Computed values

formula	space group	system	functional	E_vac − E_CBM [eV]
Pb₂SnSe₃ (lead tin selenide)	P3̄m1	(112̄0) facet, 4.3 Å film	RPBE	3.2
wurtzite MgTe	P63mc	(10-10) surface, 12.0 Å film	DFT-LDA	3.8